First-principles data

PET-OMat-S (machine-learned potential) gives alpha-ThSi2-type LaSi$_{2}$ a mean atomic volume of 21.7 Å^3/atom.
DFT (PBEsol) gives Cu$_{3}$In$_{3}$SeS$_{5}$ (P31m, trigonal) a mean atomic volume of 21.3 Å^3/atom.
DFT (LDA) predicts that ZnCd$_{4}$S$_{2}$Te$_{3}$ (R3m, rhombohedral) has a mean atomic volume of 28.4 Å^3/atom.
DFT (r2SCAN) predicts that AcLaTl$_{2}$Se$_{2}$S$_{2}$ (P2/m, monoclinic) has a mean atomic volume of 32.0 Å^3/atom.
r²SCAN+SOC predicts that SnGe$_{2}$C (R3m, rhombohedral) (under 2 GPa) has a mean atomic volume of 18.9 Å^3/atom.
DFT (r2SCAN) predicts that SrRhAl6 (P4/mmm) has a mean atomic volume of 19.7 Å^3/atom.
DFT (LDA) predicts that L12 FePd$_{3}$ (Pm$\bar{3}$m, cubic) has a mean atomic volume of 13.6 Å^3/atom.
DFT (r2SCAN) predicts that VPd (P4/mmm, tetragonal) has a mean atomic volume of 13.9 Å^3/atom.
SG4 gives PtZnSi (F$\bar{4}$3m, cubic) a mean atomic volume of 16.1 Å^3/atom.
SevenNet-l3i5 (machine-learned potential) gives Ta3Cr (P4/mmm) a mean atomic volume of 16.8 Å^3/atom.
DFT (r2SCAN) gives SbNO (I212121) a mean atomic volume of 19.9 Å^3/atom.
DFT (r2SCAN) predicts that Sr$_{2}$AuAg (P4/mmm, tetragonal) has a mean atomic volume of 28.5 Å^3/atom.